Calculated properties

Within DFT-PBE, a neutral Si-on-Ti antisite defect (SiTi) in TiSi (Cmmm, No. 65) (32-atom cell, Ti-rich) is found to have a formation energy of 2.29 eV.